Calculated properties

According to r2SCAN+rVV10, O/Ir(100) with 27.2 O atoms nm⁻² adsorbed on the originally clean surface (1.18 nm² cell) (remark: a rebuilt layer, which a real surface needn't reach; this method missed its lab check on level shifts) has a surface work function of 5.75 eV and a work function change relative to the unmodified surface of 0.02 eV.